Computed values

| Crystal | System | Functional | Remark | Result |
|---|---|---|---|---|
| low-density amorphous InGaZnO4 (5.53 g/cm³) | In atom (neighbours O at 2.11, 2.12, 2.14, 2.23, 2.29 and 2.32 Å; nearest metal Ga at 3.07 Å; 5.43 Å from the defect) at an O vacancy (charge +1; the missing O was bonded to 3 In; nearest metals In at 2.1 Å, In at 2.3 Å, In at 2.4 Å, Ga at 3.6 Å and Zn at 3.7 Å) | r2SCAN | not checked against measurements; a learned potential made the glass; this method's Ga and In couplings were 30 to 70% too small in two measured radicals; the isotropic part lacks core polarization; this form is never the stable one in HSE06 | Fermi contact term for ¹¹⁵In 126 MHz; weakest principal hyperfine coupling to the indium-115 nucleus 124 MHz; ¹¹⁵In hyperfine coupling tensor principal component (intermediate in magnitude) 124 MHz; largest-magnitude principal value of the ¹¹⁵In hyperfine tensor 129 MHz |
| amorphous 1:1:2 indium-gallium-zinc oxide | metal with the most spin at an O vacancy holding one H (charge 0; with one electron trapped on metals) | HSE06 on r²SCAN geometries | not checked against measurements; a learned potential made the glass; this method's Ga and In couplings were 30 to 70% too small in two measured radicals; the isotropic part lacks core polarization; such forms are almost never the stable ones; most sites may ionize in a larger cell | isotropic ¹¹⁵In hyperfine coupling (mean over 9 sites where that is In) 4179 MHz; lowest ¹¹⁵In Fermi contact hyperfine coupling over 9 sites where the metal in question is In 2199 MHz; maximum isotropic ¹¹⁵In hyperfine coupling constant among 9 sites where that atom is In 6465 MHz; scatter (1σ) of the isotropic ¹¹⁵In hyperfine coupling (over 9 sites where that is In) 1578 MHz |
| amorphous In-Ga oxide (In:Ga = 1:2) | In atom (neighbours O at 2.10, 2.16, 2.18, 2.21, 2.23 and 2.45 Å; nearest metal Ga at 3.18 Å; 4.3 Å from the defect) at an O vacancy (charge +1; the missing O was bonded to 1 In and 2 Ga; nearest metals Ga at 1.8 Å, Ga at 2.0 Å, In at 2.3 Å, In at 3.3 Å and Ga at 3.5 Å) | HSE06 on r²SCAN geometries | not checked against measurements; a learned potential made the glass; it may ionize in a larger cell; this method's Ga and In couplings were 30 to 70% too small in two measured radicals; the isotropic part lacks core polarization; this form is never the stable one in HSE06 | Fermi contact term for ¹¹⁵In 124 MHz; weakest principal hyperfine coupling to the indium-115 nucleus 122 MHz; ¹¹⁵In hyperfine coupling tensor principal component (intermediate in magnitude) 122 MHz; largest-magnitude principal value of the ¹¹⁵In hyperfine tensor 128 MHz |
| amorphous 2:1:3 indium-gallium-zinc oxide | In atom (neighbours O at 2.03, 2.15, 2.16, 2.16 and 2.30 Å; nearest metal Ga at 3.08 Å; 6.15 Å from the defect) at an O vacancy (charge +1; the missing O was bonded to 3 In and 1 Zn; nearest metals In at 2.3 Å, In at 2.4 Å, Zn at 2.5 Å, In at 2.8 Å and Ga at 3.0 Å) | r2SCAN | not checked against measurements; a learned potential made the glass; this method's Ga and In couplings were 30 to 70% too small in two measured radicals; the isotropic part lacks core polarization; this form is never the stable one in HSE06 | Fermi contact term for ¹¹⁵In 38.3 MHz; weakest principal hyperfine coupling to the indium-115 nucleus 37.5 MHz; ¹¹⁵In hyperfine coupling tensor principal component (intermediate in magnitude) 38.3 MHz; largest-magnitude principal value of the ¹¹⁵In hyperfine tensor 39.1 MHz |
| amorphous oxide of In and Zn in the atomic ratio 1:1 | In atom (neighbours O at 2.13, 2.14, 2.19, 2.19, 2.27 and 2.37 Å; nearest metal Zn at 2.87 Å; 4.28 Å from the defect) at an O vacancy (charge +1; the missing O was bonded to 1 In and 2 Zn; nearest metals Zn at 1.8 Å, In at 2.0 Å, Zn at 2.3 Å, Zn at 3.4 Å and Zn at 3.5 Å) | HSE06 on r²SCAN geometries | not checked against measurements; a learned potential made the glass; this method's Ga and In couplings were 30 to 70% too small in two measured radicals; the isotropic part lacks core polarization; this form is never the stable one in HSE06 | Fermi contact term for ¹¹⁵In -18.3 MHz; weakest principal hyperfine coupling to the indium-115 nucleus -17.9 MHz; ¹¹⁵In hyperfine coupling tensor principal component (intermediate in magnitude) -18.4 MHz; largest-magnitude principal value of the ¹¹⁵In hyperfine tensor -18.8 MHz |
| amorphous 4:2:3 indium-gallium-zinc oxide | In atom (neighbours O at 2.11, 2.12, 2.19, 2.21, 2.25 and 2.44 Å; nearest metal Ga at 3.10 Å; 4.38 Å from the defect) at an O vacancy (charge +1; the missing O was bonded to 1 In, 1 Ga and 1 Zn; nearest metals Ga at 1.7 Å, In at 2.3 Å, Zn at 2.4 Å, In at 2.9 Å and Zn at 3.2 Å) | r2SCAN | not checked against measurements; a learned potential made the glass; it may ionize in a larger cell; this method's Ga and In couplings were 30 to 70% too small in two measured radicals; the isotropic part lacks core polarization; this form is never the stable one in HSE06 | Fermi contact term for ¹¹⁵In 56.1 MHz; weakest principal hyperfine coupling to the indium-115 nucleus 55.3 MHz; ¹¹⁵In hyperfine coupling tensor principal component (intermediate in magnitude) 55.4 MHz; largest-magnitude principal value of the ¹¹⁵In hyperfine tensor 57.7 MHz |
| amorphous oxide of In and Ga in the atomic ratio 1:1 | In atom (neighbours O at 2.09, 2.10, 2.13 and 2.29 Å; nearest metal Ga at 3.10 Å; 1.94 Å from the defect) with the most spin in its sphere at an O vacancy (charge +1; the missing O was bonded to 1 In and 2 Ga; nearest metals Ga at 1.7 Å, In at 1.9 Å, Ga at 2.5 Å, Ga at 3.3 Å and In at 3.4 Å) | HSE06 on r²SCAN geometries | not checked against measurements; a learned potential made the glass; this method's Ga and In couplings were 30 to 70% too small in two measured radicals; the isotropic part lacks core polarization; this form is never the stable one in HSE06 | Fermi contact term for ¹¹⁵In 2184 MHz; weakest principal hyperfine coupling to the indium-115 nucleus 2092 MHz; ¹¹⁵In hyperfine coupling tensor principal component (intermediate in magnitude) 2093 MHz; largest-magnitude principal value of the ¹¹⁵In hyperfine tensor 2369 MHz |
| amorphous oxide of In and Zn in the atomic ratio 2:1 | In atom (neighbours O at 2.01, 2.11, 2.13 and 2.22 Å; nearest metal In at 3.15 Å; 2.02 Å from the defect) at an O vacancy (charge +1; the missing O was bonded to 2 In and 1 Zn; nearest metals Zn at 2.0 Å, In at 2.0 Å, In at 2.0 Å, In at 3.6 Å and Zn at 3.6 Å) | r2SCAN | not checked against measurements; a learned potential made the glass; the structure isn't a minimum in HSE06; it may ionize in a larger cell; this method's Ga and In couplings were 30 to 70% too small in two measured radicals; the isotropic part lacks core polarization; this form is never the stable one in HSE06 | Fermi contact term for ¹¹⁵In 156 MHz; weakest principal hyperfine coupling to the indium-115 nucleus 142 MHz; ¹¹⁵In hyperfine coupling tensor principal component (intermediate in magnitude) 144 MHz; largest-magnitude principal value of the ¹¹⁵In hyperfine tensor 182 MHz |